Simulation summary

According to DFT-r2SCAN, monoclinic La4Ir2Ag5 (space group P2/m, monoclinic) has a main component V_zz of the EFG tensor at Ir of 30.4 ×10²¹ V/m², an iridium electric field gradient (EFG) asymmetry parameter of 0.50, an abs(C_Q) for Ir of 600 MHz and a highest nuclear quadrupole resonance frequency of iridium of 312 MHz.